Computed values

| Crystal | Symmetry | Case | Theory | Remark | Result |
|---|---|---|---|---|---|
| amorphous Ga-Zn oxide (Ga:Zn = 2:1) | - | O atom (bonded to 2 Ga and 2 Zn at 1.86 to 2.07 Å), defect-free, quenched sample 3 | LAK on r2SCAN geometries | such values missed their lab check; a learned potential made the glass | quadrupole coupling C_Q of ¹⁷O -2.42 MHz |
| the reaction Ir(EtCp)(CO)2* → Ir(cyclo[C(CHCH3)CHCHCHCH])(CO)2* + H* on Ir(111) precovered with 1.9 (EtCp) per nm² | - | 1.61 nm² cell | rev-vdW-DF2 | this method missed its lab check on clean surfaces' barriers; an adsorbate's ring lies on the surface, and has nearly left its metal | activation barrier from the adsorbed reactant 0.47 eV |
| zinc-blende GaAs | F-43m | Cu on Ga's site next to Sn on Ga's site, in its lowest form at each charge | r²SCAN | - | transition level above valence band (0/-1) 0.20 eV; pressure coefficient of the transition level's height above the valence band (0/-1) 1 meV/GPa; pressure coefficient of the transition level's depth below the conduction band (0/-1) 110 meV/GPa |
| α-quartz SiO2 | P3221 | Ge on Si's site next to interstitial Cu, charge 0, spin 1/2, about C1 symmetry, nucleus: O with 1 Si at 1.60 Å and 1 Ge at 1.81 Å, 3.2 Å from the atom with the most spin | r2SCAN on HSE06 geometries | this charge is never the stable one; in a test radical the isotropic part was over 25% off the all-electron value | isotropic ¹⁷O hyperfine coupling a -76.7 MHz; axial ¹⁷O hyperfine coupling b (A∥ = a + 2b) -20.3 MHz |
| monoclinic hafnia | - | vacancy–W defect pair (V$_{O}$–W$_{Hf}$), 3-fold Hf-coordinated O site, mean distance 2.08 Å, total magnetic moment 2 μB for q = -2 and 1 μB for q = -3 | HSE06 | the spin is unsure | mass-weighted displacement ΔQ between the charge states (-2/-3) 2.37 amu^½ Å; largest displacement of an atom between the charge states (-2/-3) 0.09 Å |
| polar orthorhombic (space group No. 29) Hf$_{0.5}$Zr$_{0.5}$O$_{2}$ co-substituted with La (3.12% of cation sites) and Gd (3.12% of cation sites) plus compensating O-site vacancies (1.56% of O sites) | - | 0 GPa, one Hf$_{15}$Zr$_{15}$LaGdO$_{63}$ quasirandom supercell, spatially uniform +P to −P switching, tetragonal pathway | r2SCAN+rVV10 | not checked against measurements | switching barrier 56.1 meV per formula unit; energy of the reversed state relative to the start, with the dopants left in place 31.6 meV per formula unit; spontaneous polarization (half the charge switched along c) 48.0 μC/cm² |
| amorphous indium-zinc oxide (1:2 In:Zn) | - | In atom (bonded to 5 O at 2.09 to 2.20 Å), pristine, quenched model 3 | LAK on r2SCAN geometries | such values missed their lab check, which had only other elements; a learned potential made the glass | quadrupole coupling C_Q of ¹¹⁵In 268 MHz |
| nitrided SiO$_{2}$ layer on (11$\bar{2}$0)-oriented 4H-SiC | - | Si atom (bonded to 1 H at 1.80 Å and 4 C at 1.89 to 1.93 Å; bonded to the added H; 5.3 Å into the 4H-SiC from the interface) at interstitial H (charge -1; 6.8 Å into the 4H-SiC from the interface) in a stack | PBEsol ΔSCF on HSE06 geometries | atoms' shifts narrowly missed their lab check; one small model of the interface; the frozen core made Si's shifts 12% too large in test molecules | core-level Si 2p binding-energy shift (relative to the same atom without the defect) -0.52 eV; initial-state part of the Si 2p shift (relative to the same atom without the defect) -0.47 eV; final-state (screening) part of the Si 2p shift (relative to the same atom without the defect) -0.05 eV |
| grain boundary diffusion of Co along the Σ5 (210)[001] symmetric tilt grain boundary in fcc Cu | - | - | r²SCAN | this method missed its lab check | activation energy including any defect formation (along [001]) 0.85 eV; activation energy including any defect formation (along [1-20]) 0.85 eV; activation energy in the easiest direction minus the bulk's -1.14 eV; activation energy in the easiest direction minus the bulk's, plus the segregation energy -1.14 eV |
| amorphous indium-gallium oxide (1:5 In:Ga) | - | Ga atom (bonded to 4 O; 3.88 Å from the defect) at an O vacancy (charge 0; the missing O was bonded to 3 Ga; nearest metals Ga at 1.5 Å, Ga at 1.5 Å, Ga at 3.4 Å, Ga at 3.7 Å and Ga at 3.7 Å) | r²SCAN | such values missed their lab check; a learned potential made the glass; includes a lasting rearrangement of the glass | quadrupole coupling C_Q of ⁷¹Ga -20.2 MHz; field-gradient asymmetry η 0.74 |
| short-circuited CoAl(001)/Zn$_{0.67}$Mg$_{0.33}$O(0001)/CoAl(001) capacitor with a wurtzite film and Al-terminated electrodes | - | 8 cation planes, zigzag-chain ordered alloy of the minority cation, CsCl-type CoAl clamped to the film's in-plane lattice parameter, single-domain film | r2SCAN+rVV10 | this method missed its lab check; an interface reacted; sensitive to the k-mesh; carriers spilled into the film in r2SCAN+rVV10, so barriers and fields reflect a pinned band edge, not the interface; includes any change in the interface's bonding | change in the electron barrier on polarization switching (pointing away from the electrode minus toward it) 0.17 eV; effective screening length 0.009 Å |
| aqueous oxidation of the Si-Si bond of Si(OH)3-SiH2BH3⁻ (a cluster model of boron-doped silicon) by HO2⁻ | - | 3 more waters included explicitly, 1 mol dm⁻³ etchant, oxidation proceeds stepwise | ωB97M-V/C-PCM//B3LYP-D4 | this method missed its lab check; continuum solvation is poor at so high a charge | Gibbs energy barrier at 25 °C (largest rise from the reactants or any minimum reached first) 52.2 kJ/mol; log10 of the Eyring rate per bond in s⁻¹ (25 °C, 1 mol/L of etchant) 3.6 |